First-principles data

Crystal  Symmetry  System  Method  Remark  Result  experiment
quartz (silica)  P3_221  (0001) surface, thickness t = 12.7 Å  DFT (LDA)  -  electron affinity (EA) 5.0 eV  SiO2 (amorphous): electron affinity 0.9 eV (300 K, approximate)
yuanjiangite (AuSn)  -  (10-10) surface, thickness t = 11.3 Å  DFT-PBEsol  -  electron work function 4.4 eV  -
ditantalum nitride (Ta2N)  I4_1/amd  (110) surface, thickness t = 4.6 Å  DFT (LDA)  -  electron work function 3.6 eV  -
CuSn4  Ccce  (110) surface, 11.1 Å film  MS2  -  near-Fermi-level density of states (DOS, window half-width ≈ 0.2 eV) 0.461 states/eV per atom  -
InGa5P6  P1  neutral P vacancy defect (site 3 of 6), 24-site supercell, all Δμ = 0 relative to the elemental phases  SevenNet-l3i5+D3(BJ) (machine-learned potential)  -  formation energy E_f 2.8 eV  -
face-centered cubic silver  -  Li substitutional, 12.5% Li substitution  DFT-PBE  -  a 4.125 angstrom; ⟨d⟩ from the doped site to its 12 NNs 2.917 angstrom; change in average atomic volume -1.752 %  -
NbW2C2N  P3m1  P replacing N, 1 in every 4 substituted  DFT (LDA)  -  substitution energy E_sub 3.0 eV  -
PtNiSi2  Pmc2_1  (010) surface, thickness t = 17.6 Å  DFT (LDA)  -  near-Fermi-level density of states (DOS, window half-width ≈ 0.2 eV) 0.417 states/eV per atom  -
HfNbW2C3  R3m  -  DFT-r2SCAN  -  near-Fermi-level density of states (DOS, window half-width ≈ 0.4 eV) 0.247 states/eV per atom  -
delta-Al3Ni2  -  -  WC  -  near-Fermi-level density of states (DOS, window half-width ≈ 0.2 eV) 0.266 states/eV per atom  -
Na2Cd3S4  P-43m  neutral Na self-interstitial, 36-site supercell, all Δμ = 0 relative to the elemental phases  PET-MAD-S 1.6 (machine-learned potential)  -  formation energy E_f -1.1 eV  -
ZrTi3N4  Cmmm  neutral N interstitial, 32-atom cell  DFT-PBE  -  near-Fermi-level density of states (DOS, window half-width ≈ 0.4 eV) 0.385 states/eV per atom  -
GST124 (GeSb2Te4)  -  two-dimensional (2D) nanosheet  WC  -  theoretical largest E_g near the Fermi energy 0.273 eV; theoretical HOMO-LUMO gap 0.273 eV  -
Cu2SiO4  I4_1/amd  -  DFT-PBEsol  -  theoretical bandgap 0.0 eV  -
Na6AuCuO4  Cmmm  -  DFT-PBE  -  theoretical bandgap 1.5 eV  -
tungsten mononitride (WN)  P6_3/mmc  -  r2SCAN+SOC  -  near-Fermi-level density of states (DOS, window half-width ≈ 0.4 eV) 0.313 states/eV per atom  -
ordered GeSe0.5Te0.5  Cm  Sb replacing Te, 11.1% Sb substitution  DFT-PBEsol  doubtful: the k-mesh, or the interpolation on it, may be too coarse  a 7.170 angstrom; lattice constant b 4.014 angstrom; lattice parameter c 6.968 angstrom; change in average atomic volume -0.682 %  -
alpha-bismuth  -  (0001) surface, thickness t = 15.5 Å  DFT (LDA)  -  near-Fermi-level density of states (DOS, window half-width ≈ 0.2 eV) 0.132 states/eV per atom  -
NbWS3Se  P3m1  neutral S vacancy (site 3 of 3), under +2% of biaxial strain in the (0001) plane, 24-atom cell, from the pure elements  DFT (LDA)  doubtful: it includes the strain energy of another functional's geometry  formation energy E_f 4.4 eV  -
MoGeSi  Fdd2  (010) surface, thickness t = 4.4 Å  DFT-PBEsol  -  electron work function 4.4 eV  -
CdPbSnS3  Pm  -  DFT-r2SCAN  -  theoretical bandgap 0.3 eV  -
MgTiAgTl  F-43m  -  DFT-r2SCAN  -  V/N 19 Å3/atom  -
cobalt aluminide (CoAl)  R-3m  (10-10) surface, thickness t = 6.2 Å  PET-OMat-S (machine-learned potential)  -  surface energy 1.5 J/m^2  -
GaAlN2  Cm  Si substituting for Ga (site 1 of 3), 1 in 9  MACE-MPA-0 (machine-learned potential)  -  substitution energy E_sub -1.2 eV  -
Ge2N2O  Cmc2_1  (010) surface, thickness t = 11.7 Å  HSE06@PBE  -  theoretical bandgap 3.0 eV  -
spinel zinc gallate  -  neutral Ga vacancy defect, supercell of 28 atoms  DFT-PBEsol  -  avg. 1NN radial relaxation around the defect (+ outward, − inward) 0.173 angstrom; maximum host-atom displacement 0.189 angstrom  -
NiRu  P4/mmm  (101) surface, 10.5 Å film  DFT-PBEsol  -  surface energy 2.4 J/m^2  -
Cr3Ga  Pm-3n  -  DFT-PBEsol  -  near-Fermi-level density of states (DOS, window half-width ≈ 0.4 eV) 0.657 states/eV per atom  -
PtNi3Al4  P4/mmm  neutral Pt-on-Al antisite (13-fold site), 32-atom cell  DFT-r2SCAN  -  avg. 1NN radial relaxation around the defect (+ outward, − inward) 0.059 angstrom; maximum host-atom displacement 0.159 angstrom  -
CdHgZnTe3  Imm2  -  DFT-PBE  -  B_0 37 GPa  -
tungsten phosphide (WP)  P-6m2  neutral W self-interstitial, W-rich environment, 36 atoms per supercell  PET-OMat-S (machine-learned potential)  -  formation energy E_f 8.3 eV  -
silicon carbide (SiC)  P6_3/mmc  (11-20) surface, thickness t = 4.3 Å  DFT-PBE  doubtful  near-Fermi-level density of states (DOS, window half-width ≈ 0.4 eV) 0.431 states/eV per atom  -